wet-etch step in which aqueous F⁻ breaks the Ta-O bond of the Ta2O5 cluster model TaO(OH)2-OTaO(OH)2, 4 additional explicit water molecules, 1 M etchant, pathway in which the metal first binds the incoming group | r2SCAN-D4/SMD//B3LYP-D4 (remark: this method missed its lab check; includes the metal's uptake of water; the metal may hold too few waters; forms with a further bridge, which can be much lower, were left out) | ΔG_RC relative to isolated reactants (T = 25 °C): -93.3 kJ mol⁻¹ | ΔG of TS1 for Ta-F bond formation at 25 °C with respect to the separate reactants: -70.5 kJ mol⁻¹ | relative Gibbs energy of intermediate 1 (bond intact, new group other than H2O on the metal center, 25 °C, separated reactants = 0): -126.6 kJ mol⁻¹ | Gibbs free energy of TS2 (2 H transfers) relative to the separated reactants at 25 °C: -83.4 kJ mol⁻¹ | relative free energy of the bond-intact second intermediate bearing a new non-aqua ligand on the metal (25 °C, sum of isolated reactants set to zero): -112.8 kJ mol⁻¹ | TS3 free energy vs. free reactants (Ta-O bond rupture, 25 °C): -71.2 kJ mol⁻¹
cubic gallium(III) arsenide, Mo incorporated on the Ga sublattice, M_tot = 1 μ_B at q = 0, M_tot = 0 μ_B at q = -1 | HISS (remark: the spin is unsure) | mass-weighted structural difference ΔQ = (Σ m_i ΔR_i²)^½ between charge states 0 and -1: 1.04 amu^½ Å | maximum atomic displacement between charge states 0 and -1: 0.03 Å
alpha-aluminum oxide in R-3c, no. 167, Ag incorporated on the Al sublattice, charge 0, spin 1, about C3 symmetry, nucleus: Al with 6 O at 1.85 to 1.97 Å, 2.84 Å from the atom with the most spin, mean of 3 alike | PBEsol on HSE06 geometries | aluminum-27 nuclear quadrupole coupling eQV_zz/h: -1.83 MHz | net spin within the atom's Voronoi cell: -0.002 electrons
CuCl2(001), reaction Cu* + 2 Cl* + 2 HNMe2(g) → Cu vacancy + Cu(NMe2)2(g) + 2 HCl(g) at a top Cu atom (originally bonded to 4 Cl), 1.67 nm² cell | HSE06-D3(BJ)//r2SCAN+rVV10 (remark: r2SCAN+rVV10 missed its lab check on which materials etch; a lower magnetic state may exist; its electronic state is in doubt) | energy change of the overall reaction per etched atom: 4.98 eV
monoclinic (P21/c) ZrO2 with Y on 6.25% of the cation sites and Mo on 3.12% of the cation sites, stress-free, one quasi-random Zr29Y2MoO64 cell | r2SCAN (remark: not checked against measurements) | minimum pseudocubic lattice parameter: 5.164 Å | intermediate edge length of the pseudocubic cell: 5.233 Å | longest pseudocubic lattice constant: 5.344 Å
gaseous Zn(OiPr), name: isopropoxozinc | G0W0@ωB97X-D3(BJ)//ωB97X-D3(BJ) (remark: not checked against measurements) | IE of occupied level 13, numbered from the top with degenerate levels merged: 17.3 eV | IE of occupied level 14, numbered from the top with degenerate levels merged: 19.2 eV | IE of occupied level 15, numbered from the top with degenerate levels merged: 22.4 eV | IE of occupied level 16, numbered from the top with degenerate levels merged: 24.2 eV | IE of occupied level 17, numbered from the top with degenerate levels merged: 29.5 eV
fluorinated monoclinic HfO2(-111), with 18.3 F per nm², surface Hf atom (bonded to 3 O and 4 F, and to O of the adsorbate; 2.1 Å below the adsorbate-free surface's top heavy atom) beside intact adsorbed acetone, coverage 0.76 per nm² | r2SCAN on r2SCAN+rVV10 geometries (remark: the surface is metastable, as it has a lower form; a bond of the surface opens) | ground-state QTAIM charge of Hf: 2.74 e | Hf Bader charge (core-hole state, incl. hole charge): 2.91 e
VSi2 in P6222, P trapped at a vacancy of V, P next to 8 Si and 4 V, one Si atom moved from its own site to a site of V | r2SCAN+rVV10 on rescaled r2SCAN geometries (remark: not checked against measurements) | E_b of interstitial P to the vacancy (no ZPE, E_b > 0 for attraction): 3.03 eV | zero-point-corrected vacancy binding energy E_bind of interstitial P (ZPE from r2SCAN, positive when binding is favorable): 3.05 eV
polar orthorhombic Hf0.5Zr0.5O2(111) thin film (space group Pca2_1) with rhodium (111) top and bottom electrodes shorted together, 6 cation planes thick, ordered alloy, fcc Rh strained to fit the film, abrupt single-domain model, polarization counted from cubic fluorite, with 1/2 O removed and 1/2 F added for each outermost cation at its top interface, polarized away from the top interface | PBEsol on r2SCAN+rVV10 geometries (remark: the same calculation in HSE06 missed its lab check) | n-type Schottky barrier with polarisation pointing away from the interface: 1.50 eV | electron barrier Φ_e at the interface with positive bound polarization charge: 1.89 eV | Schottky barrier for holes Φ_Bp (P away from the contact): 2.49 eV | hole barrier height for polarization directed toward the interface: 2.11 eV
RhHCl2 + SiH4 → RhH2Cl + SiH3Cl (gas-phase ligand exchange) | ωB97X-D3(BJ) | activation entropy ΔS‡ at 298 K and 1 bar relative to the separated reactants, singlet path: -152.8 J/(mol K) | zero-point contribution to the transition-state enthalpy relative to the separated reactants, singlet path: 9.2 kJ mol⁻¹
planar-constrained hexagonal h-GaN with 8.33% of the cations replaced by Mg and 8.33% by Hf, epitaxial constraint: wurtzite-phase (0001), biaxial strain 0%, single quasirandom configuration, Ga40Mg4Hf4N48 | r2SCAN (remark: not checked against measurements) | energy relative to the wurtzite film: 436.0 meV per formula unit
WC in P-6m2, free-standing 1.49 nm diameter [10-10] nanowire, 84 atoms per repeat, as W42C42, 300 K, current along the wire | PBEsol on rescaled r2SCAN geometries (remark: not checked against measurements; functionals differ widely on its moments; the k-mesh may miscount a channel) | ballistic conductance: 4.37 G₀ | conductance per unit cross-section in the ballistic limit: 0.196 ×10¹⁵ S/m² | ballistic G/A as a fraction of the bulk value: 0.648 | conductivity relative to bulk at the same constant relaxation time: 0.177
clean Ni(111), ordered monolayer of the thiol C6H6S (R-SH → RS* + ½ H2, R = phenyl), molecules packed at 3.85 per nm², 2 to a cell | BEEF-vdW on rev-vdW-DF2 geometries (remark: not checked against measurements) | substrate workfunction (WF) before SAM deposition: 5.28 eV
Ga2O3 in the amorphous state, Ga atom (bonded to 5 O at 1.87 to 2.05 Å) (the lower in coupling of 2 such), pristine structure from quench run 8 | HSE06 on r2SCAN geometries (remark: such values missed their lab check; a learned potential made the glass) | ⁷¹Ga NMR quadrupolar coupling parameter C_Q: 9.6 MHz
Cl grain-boundary diffusion in fcc Rh along the Σ5 (310)[001] symmetric tilt boundary | PBEsol (remark: the same calculation in r2SCAN missed its lab check) | energy of substitutional Cl above the most favourable Cl configuration there: 0.00 eV | energy of the Cl_Rh–v_Rh pair above the most favourable Cl configuration there: 0.61 eV | energy of interstitial or interstitialcy Cl above the most favourable Cl configuration there: 0.23 eV
aqueous-phase scission of the scandium–oxygen bond in Sc(OH)F(H2O)-OSc(OH)2(H2O) (a molecular model for Sc2O3) by H2O2 (whose oxygen–oxygen bond stays intact), 3 additional explicit water molecules, 1 M etchant, pathway in which the metal first binds the incoming group | ωB97M-V/C-PCM//B3LYP-D4 (remark: this method missed its lab check; includes the metal's uptake of water; the metal may hold too few waters; forms with a further bridge, which can be much lower, were left out) | ΔG_RC relative to isolated reactants (T = 25 °C): -100.9 kJ mol⁻¹ | ΔG of TS1 for Sc-O bond formation at 25 °C with respect to the separate reactants: -83.4 kJ mol⁻¹ | relative Gibbs energy of intermediate 1 (bond intact, new group other than H2O on the metal center, 25 °C, separated reactants = 0): -115.4 kJ mol⁻¹ | relative free energy of the bond-intact second intermediate bearing a new non-aqua ligand on the metal (25 °C, sum of isolated reactants set to zero): -119.9 kJ mol⁻¹ | TS3 free energy vs. free reactants (Sc-O bond rupture, 25 °C): -73.4 kJ mol⁻¹ | G(product complex) − G(separated reactants) at 25 °C: -97.5 kJ mol⁻¹